InGaZnO4 (P2/m), interstitial F, Ga and Zn ordered in rows, charge 0, spin 1/2, about Cs symmetry, nucleus: Ga with 5 O at 1.90 to 2.00 Å, 2.0 Å from the atom with the most spin / PBEsol on HSE06 geometries (remark: the isotropic part lacks core polarization) / isotropic hf interaction constant a of ⁶⁹Ga: -77.5 MHz / axial hyperfine coupling constant b of ⁶⁹Ga (with A∥ = a + 2b): -1.08 MHz